Relaxed structures from a DFT study of an N vacancy near the interface of SiO2 on the polar faces of GaN

They can include metastable forms and reference structures, such as a clean host or a free molecule. Learned potentials proposed many of the starting structures, and made any amorphous part.

A reaction's end (Ga79H8N74O73Si33, charge +1), relaxed in r2SCAN:
267
Lattice="11.4786 0 0 -0.4415 11.4701 0 0.483 -0.349 25.1699" pbc="T T T"
N 8.401 7.219 0.491
N 2.374 8.769 0.535
N 4.596 11.088 0.608
N 9.38 4.187 0.675
N 6.247 4.9 0.718
N 3.244 5.764 0.704
N 0.116 6.472 0.707
N 1.895 0.424 0.82
N 1.018 3.459 0.818
N 10.733 9.546 0.788
N 7.729 10.347 0.843
N 10.327 1.181 0.859
N 7.202 1.925 0.861
N 4.118 2.719 0.945
H 5.505 8.038 1.048
Ga 10.265 7.726 1.245
Ga 8.021 5.432 1.264
Ga 1.869 7.045 1.322
Ga 4.024 9.387 1.286
Ga 1.062 10.049 1.291
Ga 6.766 0.122 1.384
Ga 3.699 0.888 1.354
Ga 8.992 2.427 1.408
Ga 2.764 3.986 1.418
Ga 11.125 4.727 1.351
Ga 4.985 6.114 1.403
Ga 7.313 8.562 1.405
Ga 0.584 1.683 1.461
Ga 5.889 3.182 1.497
Ga 9.495 10.888 1.473
N 8.064 5.493 3.243
N 10.251 7.771 3.23
N 4.112 9.309 3.236
N 6.759 0.122 3.331
N 3.685 0.884 3.32
N 2.776 3.977 3.346
N 11.151 4.715 3.303
N 4.992 6.263 3.307
N 1.896 7.029 3.277
N 7.203 8.537 3.307
N 1.03 10.058 3.266
N 0.594 1.671 3.385
N 8.96 2.43 3.358
N 5.876 3.194 3.41
N 9.43 10.841 3.392
Ga 0.113 6.509 3.916
Ga 2.343 8.807 3.944
Ga 10.753 9.536 3.946
Ga 1.912 0.367 3.959
Ga 10.302 1.169 4.012
Ga 7.201 1.906 4.002
Ga 4.091 2.677 3.995
Ga 1.005 3.464 3.985
Ga 9.382 4.228 3.956
Ga 6.33 4.988 3.987
Ga 3.212 5.76 3.967
Ga 8.525 7.245 3.958
Ga 5.425 8.047 3.955
Ga 7.652 10.334 3.985
Ga 4.556 11.089 3.974
N 1.898 0.375 5.908
N 7.179 1.912 5.931
N 4.082 2.688 5.938
N 1.002 3.456 5.913
N 9.374 4.238 5.9
N 6.308 4.998 5.92
N 3.237 5.756 5.897
N 0.127 6.515 5.877
N 8.51 7.27 5.903
N 5.432 8.044 5.902
N 2.357 8.823 5.893
N 10.752 9.551 5.893
N 7.642 10.322 5.924
N 4.552 11.085 5.921
N 10.292 1.159 5.953
Ga 8.945 2.446 6.537
Ga 11.151 4.721 6.534
Ga 1.909 7.032 6.512
Ga 10.277 7.787 6.547
Ga 6.761 0.128 6.576
Ga 3.652 0.889 6.558
Ga 0.599 1.667 6.567
Ga 5.861 3.21 6.558
Ga 2.752 3.985 6.56
Ga 8.06 5.499 6.6
Ga 4.99 6.264 6.587
Ga 7.196 8.544 6.581
Ga 4.115 9.308 6.585
Ga 1.019 10.077 6.582
Ga 9.425 10.817 6.551
N 1.932 7.04 8.433
N 6.767 0.133 8.524
N 3.644 0.895 8.502
N 0.61 1.662 8.518
N 8.924 2.447 8.46
N 5.846 3.223 8.497
N 2.719 4.004 8.493
N 11.143 4.707 8.471
N 4.992 6.267 8.538
N 10.266 7.793 8.491
N 7.2 8.552 8.535
N 4.13 9.31 8.547
N 9.439 10.806 8.493
N 8.035 5.501 8.554
N 1.019 10.086 8.553
Ga 10.272 1.168 9.022
Ga 0.162 6.513 9.006
Ga 7.167 1.944 9.136
Ga 4.051 2.722 9.066
Ga 9.376 4.213 9.137
Ga 4.546 11.127 9.134
Ga 1.909 0.392 9.237
Ga 0.977 3.452 9.195
Ga 6.266 4.977 9.247
Ga 3.216 5.765 9.184
Ga 8.515 7.278 9.204
Ga 5.463 8.023 9.217
Ga 2.338 8.79 9.154
Ga 10.75 9.537 9.217
Ga 7.679 10.337 9.174
N 10.232 1.182 10.895
N 3.985 2.757 10.944
N 0.226 6.519 10.867
N 7.124 1.956 11.078
N 9.356 4.204 11.072
N 3.226 5.763 11.102
N 2.375 8.797 11.101
N 7.742 10.364 11.116
N 4.534 11.15 11.11
N 0.898 3.427 11.214
N 8.51 7.267 11.173
N 5.485 8.05 11.229
N 10.789 9.485 11.249
N 1.928 0.405 11.287
N 6.214 4.954 11.253
Ga 4.13 9.341 11.498
Ga 11.105 4.843 11.614
Ga 6.801 0.159 11.701
Ga 3.748 1.049 11.748
Ga 0.43 1.569 11.72
Ga 8.92 2.414 11.671
Ga 5.717 3.119 11.729
Ga 10.35 7.591 11.68
Ga 9.538 10.907 11.687
Ga 2.718 3.996 11.797
Ga 8.015 5.449 11.772
Ga 1.894 6.995 11.794
Ga 7.273 8.614 11.89
Ga 1.092 10.032 11.925
Ga 4.911 6.267 11.965
O 10.619 6.059 13.053
O 10.962 0.338 13.189
O 4.874 2.056 13.201
H 2.736 3.935 13.32
H 1.675 6.924 13.3
O 6.643 -0.174 13.437
O 8.924 1.983 13.43
O 8.169 5.328 13.562
O 7.412 8.93 13.681
O 1.429 9.768 13.675
O 4.788 6.393 13.785
Si 9.594 5.592 14.244
Si 9.817 0.93 14.258
Si 7.075 10.35 14.4
O 8.5 11.114 14.743
Si 4.954 2.448 14.804
O 6.044 3.668 14.855
O 10.132 4.247 14.931
O 3.143 8.092 14.904
Si 2.372 9.512 14.943
O 3.54 10.657 14.913
Si 3.917 6.688 15.117
O 3.506 2.922 15.345
O 2.81 5.494 15.318
O 9.625 6.829 15.287
O 10.566 1.686 15.474
O 5.448 1.214 15.709
O 0.972 3.505 15.655
O 6.092 10.238 15.699
Si 10.884 3.217 15.92
Si 2.477 4.032 15.927
Si 4.733 11.097 15.931
O 7.352 5.872 16.027
Si 6.757 4.345 16.151
O 1.543 9.605 16.317
Si 8.508 6.967 16.436
O 4.768 6.81 16.531
O 8.185 8.549 16.639
O 7.888 3.326 16.686
O 10.493 9.91 16.84
O 5.596 4.463 17.285
O 4.203 10.849 17.436
O 10.339 3.39 17.454
O 2.57 4.126 17.518
Si 0.475 9.599 17.503
Si 9.013 9.681 17.469
O 8.094 10.999 17.656
Si 5.239 5.952 17.847
O 9.088 6.504 17.875
Si 8.808 3.236 18.026
O 0.465 8.15 18.256
O 0.889 10.762 18.574
O 6.568 6.445 18.683
O 8.573 1.848 18.802
Si 2.703 4.888 18.916
O 4.02 5.839 18.899
Si 4.855 -0.118 18.954
Si 7.992 0.353 18.956
O 9.368 9.232 18.997
O 6.399 0.328 19.099
O 8.334 4.383 19.08
Si 8.1 5.989 19.056
O 3.963 1.211 19.234
O 1.412 5.818 19.228
Si 0.933 7.324 19.572
O 4.008 10.103 19.929
O 2.866 3.685 19.967
Si 1.175 -0.138 20.09
O 2.208 8.105 20.186
O 1.609 1.413 20.262
Si 3.083 2.119 20.257
O 8.123 11.12 20.312
Si 9.396 10.132 20.351
O 8.556 6.628 20.464
O 10.683 11.091 20.538
O 11.183 7.195 20.654
Si 2.872 9.414 20.86
O 1.702 10.508 21.096
Si 9.713 7.397 21.294
O 9.375 8.977 21.474
O 3.905 2.177 21.651
O 5.391 0.077 22.33
O 3.41 8.922 22.318
Si 5.431 7.308 22.636
Si 4.809 1.51 22.782
O 9.588 6.817 22.838
O 4.937 4.782 23.39
O 5.939 2.396 23.546
O 11.027 4.622 23.492
O 1.258 7.581 23.465
O 1.153 0.935 23.627
O 9.824 2.219 23.599
O 8.362 4.422 23.622
O 5.661 8.811 23.64
O 2.277 4.874 23.668
O 6.842 6.541 23.659
O 3.9 7.065 23.729
Si 2.593 8.451 23.715
O 7.704 -0.321 23.811
O 8.131 8.634 23.813
H 6.646 8.731 23.773
O 9.873 10.618 23.801
Ga 5.496 10.686 23.791
O 3.724 1.006 23.95
Ga 6.566 4.163 23.902
Ga 0.76 5.881 23.904
Si 8.387 7.01 23.91
O 1.985 10.019 23.92
Si 9.791 3.765 24.016
Ga 10.888 0.855 24.054
Si 3.687 5.45 24.083
Si 2.389 0.127 24.214
Si 8.422 10.162 24.243
H 11.183 9.294 24.938
H 7.653 1.561 25.005
H 1.535 3.103 24.963
H 4.692 2.384 25.098

A reaction's end (Ga79H8N74O73Si33, charge +1), relaxed in r2SCAN:
267
Lattice="11.4786 0 0 -0.4415 11.4701 0 0.483 -0.349 25.1699" pbc="T T T"
H 5.998 8.539 0.013
N 2.221 8.854 0.436
N 8.467 7.212 0.49
N 4.589 11.012 0.54
N 9.352 4.2 0.712
N 6.206 4.952 0.737
N 3.172 5.71 0.707
N 0.097 6.484 0.711
N 0.978 3.477 0.842
N 10.679 9.586 0.827
N 7.756 10.417 0.804
N 1.874 0.477 0.851
N 10.308 1.222 0.891
N 7.167 1.94 0.874
N 4.104 2.717 0.96
Ga 6.732 0.112 1.347
Ga 3.715 0.868 1.332
Ga 7.989 5.449 1.281
Ga 1.842 7.053 1.281
H 4.762 7.812 1.293
Ga 10.278 7.751 1.277
Ga 7.38 8.627 1.298
Ga 3.923 9.35 1.283
Ga 0.983 10.117 1.342
Ga 8.953 2.441 1.437
Ga 2.727 3.971 1.429
Ga 11.098 4.748 1.368
Ga 0.549 1.721 1.517
Ga 5.865 3.21 1.516
Ga 4.882 6.128 1.471
Ga 9.467 10.941 1.503
N 10.223 7.783 3.248
N 7.146 8.536 3.21
N 6.722 0.121 3.31
N 3.662 0.889 3.313
N 11.123 4.727 3.321
N 8.031 5.498 3.258
N 1.872 7.046 3.256
N 4.045 9.335 3.253
N 0.991 10.076 3.29
N 0.56 1.678 3.427
N 8.928 2.438 3.383
N 5.85 3.195 3.426
N 2.74 3.973 3.36
N 4.953 6.226 3.378
N 9.39 10.852 3.415
Ga 0.091 6.521 3.924
Ga 8.478 7.258 3.939
Ga 5.372 8.045 3.924
Ga 1.895 0.382 3.978
Ga 10.264 1.176 4.042
Ga 7.167 1.898 4.006
Ga 4.064 2.679 4.002
Ga 0.975 3.475 4.011
Ga 9.354 4.239 3.972
Ga 6.302 4.983 4.017
Ga 3.168 5.756 3.988
Ga 2.303 8.814 3.964
Ga 10.712 9.548 3.967
Ga 7.602 10.329 3.965
Ga 4.523 11.094 3.977
N 1.878 0.376 5.924
N 7.153 1.906 5.939
N 4.058 2.687 5.949
N 0.977 3.457 5.935
N 9.349 4.24 5.916
N 6.287 4.992 5.948
N 3.2 5.754 5.917
N 0.102 6.518 5.885
N 8.477 7.276 5.892
N 5.406 8.046 5.887
N 2.324 8.822 5.909
N 10.725 9.554 5.908
N 7.61 10.314 5.912
N 4.527 11.088 5.928
N 10.264 1.158 5.977
Ga 11.126 4.724 6.547
Ga 1.88 7.031 6.529
Ga 10.245 7.787 6.55
Ga 6.736 0.123 6.582
Ga 3.633 0.889 6.573
Ga 0.575 1.666 6.581
Ga 8.916 2.447 6.55
Ga 5.838 3.203 6.574
Ga 2.729 3.981 6.579
Ga 8.036 5.504 6.609
Ga 4.963 6.265 6.586
Ga 7.164 8.543 6.583
Ga 4.093 9.306 6.584
Ga 0.993 10.079 6.595
Ga 9.39 10.814 6.558
N 1.912 7.033 8.447
N 6.75 0.125 8.532
N 3.629 0.889 8.518
N 0.591 1.656 8.531
N 8.904 2.442 8.472
N 5.829 3.213 8.514
N 2.703 3.995 8.512
N 11.125 4.702 8.484
N 4.973 6.262 8.544
N 10.244 7.786 8.497
N 7.18 8.545 8.541
N 4.112 9.303 8.55
N 9.415 10.798 8.501
N 8.019 5.499 8.564
N 0.999 10.082 8.563
Ga 10.252 1.161 9.03
Ga 0.141 6.509 9.016
Ga 4.035 2.715 9.087
Ga 9.357 4.207 9.146
Ga 4.531 11.118 9.145
Ga 1.893 0.386 9.248
Ga 7.15 1.934 9.151
Ga 0.959 3.445 9.206
Ga 3.199 5.76 9.195
Ga 8.495 7.273 9.217
Ga 5.444 8.016 9.224
Ga 2.321 8.784 9.156
Ga 10.73 9.531 9.224
Ga 7.658 10.328 9.187
Ga 6.249 4.972 9.254
N 10.221 1.169 10.904
N 0.214 6.509 10.877
N 3.977 2.746 10.967
N 7.116 1.94 11.094
N 9.345 4.191 11.08
N 3.215 5.752 11.116
N 2.363 8.785 11.098
N 7.728 10.352 11.13
N 4.526 11.136 11.125
N 0.888 3.415 11.222
N 8.497 7.256 11.19
N 5.473 8.039 11.24
N 1.919 0.395 11.294
N 6.207 4.941 11.262
N 10.781 9.473 11.261
Ga 4.115 9.327 11.506
Ga 11.095 4.829 11.618
Ga 6.79 0.146 11.725
Ga 0.42 1.557 11.726
Ga 8.912 2.402 11.683
Ga 5.712 3.105 11.745
Ga 10.339 7.578 11.689
Ga 9.527 10.894 11.695
Ga 3.74 1.034 11.762
Ga 2.706 3.986 11.811
Ga 8.007 5.435 11.787
Ga 1.882 6.987 11.801
Ga 7.26 8.604 11.909
Ga 1.089 10.023 11.928
Ga 4.905 6.252 11.974
O 10.626 6.028 13.064
O 10.964 0.318 13.193
O 4.895 2.02 13.217
H 2.717 3.927 13.334
H 1.67 6.931 13.31
O 8.937 1.975 13.445
O 6.647 -0.179 13.465
O 8.181 5.289 13.575
O 7.405 8.923 13.701
O 1.513 9.772 13.663
O 4.816 6.354 13.797
Si 9.829 0.916 14.268
Si 9.605 5.562 14.256
Si 7.08 10.343 14.426
Si 4.977 2.406 14.822
O 8.511 11.103 14.759
O 6.077 3.618 14.88
O 3.192 8.069 14.917
O 10.145 4.231 14.972
Si 2.417 9.489 14.952
O 3.573 10.637 14.988
Si 3.953 6.657 15.132
O 3.519 2.894 15.318
O 2.833 5.476 15.331
O 9.639 6.814 15.282
O 10.596 1.666 15.476
O 0.993 3.497 15.691
O 6.121 10.232 15.743
O 5.449 1.193 15.77
Si 10.907 3.192 15.944
Si 2.511 4.005 15.926
O 7.398 5.815 16.05
Si 4.758 11.073 16.012
Si 6.801 4.287 16.172
O 1.55 9.562 16.3
Si 8.54 6.928 16.449
O 4.811 6.763 16.547
O 7.924 3.262 16.713
O 8.203 8.507 16.661
O 10.515 9.87 16.866
O 5.652 4.418 17.314
O 10.37 3.333 17.484
O 2.677 4.068 17.51
Si 0.514 9.595 17.507
Si 9.035 9.635 17.492
O 4.249 10.799 17.527
O 8.122 10.956 17.698
Si 5.3 5.912 17.862
O 9.145 6.46 17.878
Si 8.84 3.178 18.057
O 0.558 8.173 18.305
O 0.941 10.794 18.532
O 6.629 6.412 18.703
O 8.596 1.799 18.849
Si 2.776 4.841 18.903
O 4.094 5.79 18.927
Si 8.029 0.297 19.012
O 9.39 9.167 19.012
Si 4.899 -0.197 19.062
O 8.379 4.343 19.099
O 1.485 5.785 19.148
Si 8.165 5.951 19.067
O 6.44 0.257 19.182
O 4.014 1.137 19.346
Si 1.038 7.278 19.566
O 2.891 3.643 19.962
Si 1.213 -0.162 20.065
O 4.053 10.022 20.051
O 2.318 7.999 20.247
O 1.653 1.374 20.319
Si 3.121 2.093 20.311
Si 9.455 10.08 20.356
O 8.168 11.05 20.357
O 8.643 6.591 20.471
O 10.712 11.083 20.479
O 11.29 7.102 20.631
Si 2.883 9.337 20.953
O 1.686 10.417 21.059
Si 9.835 7.344 21.268
O 9.532 8.923 21.472
O 3.914 2.236 21.716
O 5.357 0.105 22.291
O 3.207 8.878 22.513
Si 4.824 1.518 22.813
O 9.783 6.737 22.812
O 5.849 8.991 22.904
O 4.955 4.62 23.427
O 2.414 5.389 23.471
O 7.1 6.581 23.498
O 9.76 2.246 23.618
O 6.015 2.311 23.588
O 11.125 4.556 23.589
O 0.96 7.753 23.551
Ga 5.616 10.639 23.639
O 1.143 1.268 23.742
O 8.385 4.453 23.658
O 7.78 -0.271 23.781
Si 5.956 7.698 23.765
O 8.424 8.648 23.807
Si 2.184 8.748 23.782
O 9.942 10.705 23.771
Ga 6.601 4.069 23.935
Ga 0.739 5.963 23.904
Si 8.638 7.054 23.897
O 1.6 10.259 23.852
O 3.725 1.02 23.973
Ga 10.877 0.939 24.084
Si 9.805 3.78 24.06
Si 3.853 5.524 24.102
O 4.529 7.041 24.07
Si 8.494 10.198 24.197
Si 2.308 0.32 24.263
H 7.627 1.578 25.017
H 1.45 3.049 24.99
H 11.121 9.341 24.978
H 4.676 2.402 25.116

A reaction's end (Ga79H8N74O73Si33, charge +1), relaxed in r2SCAN:
267
Lattice="11.4786 0 0 -0.4415 11.4701 0 0.483 -0.349 25.1699" pbc="T T T"
H 5.146 7.21 0.22
N 2.361 8.838 0.427
N 8.342 7.253 0.489
N 3.127 5.701 0.649
N 9.348 4.215 0.677
N 6.248 4.809 0.709
N 0.081 6.495 0.682
N 4.58 11.228 0.666
N 1.871 0.466 0.836
N 0.957 3.466 0.832
N 10.708 9.573 0.807
N 7.748 10.416 0.837
N 10.303 1.212 0.885
N 7.203 1.925 0.887
N 4.076 2.749 0.958
Ga 10.231 7.751 1.245
H 5.64 8.688 1.244
Ga 4.064 9.48 1.227
Ga 7.979 5.45 1.262
Ga 4.898 5.958 1.336
Ga 1.85 7.071 1.252
Ga 1.032 10.09 1.311
Ga 6.769 0.141 1.429
Ga 3.671 0.932 1.393
Ga 8.972 2.457 1.43
Ga 2.691 3.976 1.436
Ga 11.088 4.755 1.354
Ga 7.283 8.662 1.427
Ga 0.542 1.706 1.499
Ga 5.866 3.137 1.529
Ga 9.475 10.925 1.496
N 8.043 5.514 3.242
N 4.971 6.276 3.232
N 1.882 7.059 3.226
N 10.238 7.787 3.227
N 4.073 9.339 3.221
N 11.13 4.737 3.306
N 7.219 8.561 3.343
N 1.012 10.081 3.268
N 6.75 0.134 3.368
N 3.658 0.911 3.351
N 0.572 1.691 3.414
N 8.941 2.453 3.379
N 5.851 3.199 3.433
N 2.748 3.995 3.359
N 9.417 10.865 3.414
Ga 3.194 5.79 3.941
Ga 0.107 6.533 3.903
Ga 5.409 8.072 3.904
Ga 2.332 8.826 3.933
Ga 1.893 0.387 3.981
Ga 10.28 1.189 4.035
Ga 7.185 1.92 4.028
Ga 4.065 2.699 4.02
Ga 0.979 3.488 4.003
Ga 9.361 4.253 3.965
Ga 6.306 5.01 3.972
Ga 8.514 7.262 3.966
Ga 10.734 9.552 3.951
Ga 7.645 10.349 4.019
Ga 4.534 11.102 3.981
N 1.884 0.388 5.925
N 0.988 3.472 5.927
N 9.361 4.254 5.909
N 6.292 5.015 5.911
N 3.225 5.774 5.878
N 0.12 6.53 5.868
N 8.504 7.279 5.912
N 5.418 8.055 5.874
N 2.342 8.836 5.887
N 10.741 9.564 5.898
N 4.538 11.1 5.932
N 10.279 1.174 5.973
N 7.166 1.928 5.953
N 4.066 2.705 5.958
N 7.633 10.338 5.953
Ga 11.138 4.741 6.538
Ga 1.899 7.047 6.508
Ga 6.747 0.142 6.59
Ga 3.641 0.901 6.571
Ga 0.587 1.682 6.581
Ga 8.933 2.462 6.552
Ga 5.848 3.229 6.566
Ga 2.74 4.007 6.564
Ga 8.044 5.513 6.602
Ga 4.976 6.283 6.576
Ga 10.268 7.799 6.55
Ga 7.18 8.552 6.576
Ga 4.106 9.316 6.576
Ga 1.009 10.086 6.588
Ga 9.416 10.829 6.567
N 1.926 7.049 8.43
N 6.758 0.143 8.537
N 3.638 0.905 8.515
N 0.603 1.673 8.53
N 8.917 2.458 8.472
N 5.839 3.234 8.506
N 2.713 4.016 8.499
N 11.136 4.719 8.476
N 4.984 6.277 8.533
N 10.261 7.802 8.496
N 7.191 8.558 8.536
N 4.124 9.317 8.544
N 9.435 10.814 8.506
N 8.026 5.51 8.557
N 1.013 10.094 8.559
Ga 10.265 1.178 9.032
Ga 0.157 6.524 9.009
Ga 7.159 1.954 9.146
Ga 4.044 2.733 9.075
Ga 9.368 4.224 9.142
Ga 4.539 11.133 9.14
Ga 1.903 0.4 9.245
Ga 0.971 3.464 9.2
Ga 3.21 5.777 9.187
Ga 8.508 7.285 9.205
Ga 5.455 8.031 9.217
Ga 2.333 8.797 9.153
Ga 10.746 9.545 9.225
Ga 7.671 10.343 9.177
Ga 6.259 4.988 9.251
N 10.229 1.188 10.904
N 0.225 6.525 10.87
N 3.984 2.763 10.956
N 7.123 1.961 11.09
N 9.355 4.21 11.076
N 3.226 5.769 11.107
N 2.373 8.801 11.1
N 7.74 10.368 11.12
N 4.532 11.153 11.12
N 0.899 3.433 11.218
N 8.509 7.27 11.177
N 5.483 8.053 11.233
N 1.927 0.409 11.294
N 6.215 4.958 11.256
N 10.789 9.489 11.259
Ga 4.127 9.343 11.502
Ga 11.105 4.847 11.613
Ga 6.8 0.162 11.708
Ga 0.43 1.574 11.726
Ga 8.92 2.42 11.68
Ga 5.716 3.123 11.739
Ga 10.348 7.595 11.682
Ga 9.537 10.911 11.69
Ga 3.746 1.052 11.755
Ga 2.716 4.003 11.806
Ga 8.015 5.452 11.779
Ga 1.893 7.001 11.797
Ga 7.273 8.618 11.891
Ga 1.094 10.037 11.932
Ga 4.914 6.267 11.967
O 10.628 6.052 13.057
O 10.978 0.345 13.191
O 4.88 2.047 13.215
H 2.732 3.945 13.33
H 1.677 6.927 13.304
O 6.662 -0.161 13.448
O 8.943 1.994 13.442
O 8.182 5.311 13.569
O 7.427 8.935 13.681
O 1.459 9.767 13.678
O 4.819 6.355 13.792
Si 9.607 5.583 14.248
Si 9.836 0.936 14.263
Si 7.096 10.355 14.402
O 8.523 11.116 14.745
Si 4.966 2.428 14.82
O 6.067 3.64 14.874
O 3.191 8.081 14.877
Si 2.402 9.491 14.94
O 3.561 10.643 14.934
O 10.148 4.249 14.956
Si 3.95 6.673 15.119
O 2.832 5.493 15.337
O 9.638 6.83 15.282
O 3.522 2.919 15.355
O 10.59 1.685 15.48
O 5.445 1.196 15.741
O 0.991 3.51 15.681
O 6.124 10.234 15.706
Si 10.903 3.214 15.937
Si 2.5 4.03 15.943
O 7.38 5.852 16.039
Si 4.756 11.073 15.952
Si 6.785 4.324 16.162
O 1.576 9.544 16.318
Si 8.533 6.953 16.441
O 4.802 6.802 16.535
O 7.913 3.306 16.703
O 8.205 8.533 16.655
O 10.533 9.862 16.853
O 5.629 4.454 17.299
O 10.361 3.37 17.475
O 2.61 4.12 17.533
Si 0.521 9.568 17.513
Si 9.049 9.657 17.481
O 4.248 10.772 17.458
O 8.145 10.987 17.669
Si 5.282 5.948 17.85
O 9.128 6.485 17.874
Si 8.83 3.217 18.045
O 0.538 8.141 18.308
O 0.939 10.76 18.551
O 6.61 6.442 18.693
O 8.58 1.833 18.823
Si 2.768 4.869 18.935
O 4.072 5.838 18.914
Si 4.893 -0.186 18.974
Si 8.027 0.327 18.973
O 9.4 9.207 19.009
O 6.434 0.267 19.122
O 8.364 4.373 19.095
Si 8.144 5.981 19.061
O 3.998 1.15 19.206
O 1.479 5.793 19.268
Si 1.002 7.298 19.614
O 2.972 3.656 19.971
O 4.046 10.054 19.984
Si 1.216 -0.136 20.062
O 1.663 1.41 20.247
Si 3.154 2.081 20.237
O 2.266 8.069 20.266
O 8.165 11.097 20.328
Si 9.447 10.122 20.353
O 8.603 6.632 20.465
O 10.72 11.105 20.5
O 11.24 7.149 20.677
Si 2.893 9.403 20.929
O 1.72 10.504 21.082
Si 9.769 7.387 21.295
O 9.472 8.971 21.478
O 4.013 2.095 21.61
O 5.3 -0.115 22.388
O 3.315 8.956 22.456
Si 4.828 1.373 22.773
O 9.64 6.81 22.843
O 6.068 2.122 23.516
O 10.99 4.614 23.487
O 2.223 4.862 23.536
O 6.934 6.584 23.451
O 4.123 6.741 23.499
O 1.205 7.598 23.485
O 9.749 2.224 23.617
O 4.894 4.353 23.569
O 8.311 4.395 23.598
O 1.107 1.154 23.699
Si 2.339 8.686 23.748
O 7.722 -0.281 23.781
O 8.179 8.677 23.786
O 9.88 10.656 23.797
O 3.68 1.03 23.931
Ga 6.599 3.858 23.935
Ga 0.732 5.871 23.889
Si 8.458 7.108 23.898
Si 5.564 7.305 23.909
O 1.658 10.166 23.88
Ga 5.549 10.677 23.892
Si 9.75 3.771 24.019
Si 3.673 5.237 24.019
Ga 10.843 0.895 24.081
O 5.491 8.852 24.109
Si 2.301 0.26 24.241
Si 8.419 10.188 24.232
H 7.651 1.52 25.033
H 1.463 3.071 24.978
H 11.136 9.352 24.961
H 4.61 2.395 25.111
